Formula	Space group	Functional	Remark	Formation enthalpy [eV atom⁻¹]
niobium molybdenum tin germanide Nb3Mo3SnGe	R3, No. 146	mBEEF	doubtful: it includes the strain energy of another functional's geometry	-0.24